Computed values

Task: estimate the MACE-MPA-0 (machine-learned potential) result for BiSb3Se2S4 (Pm) (remark: doubtful: it includes the strain energy of another functional's geometry).
Answer: BiSb3Se6–BiSb3S6 mixing energy (Cm endmembers as reference) -2.634 meV/atom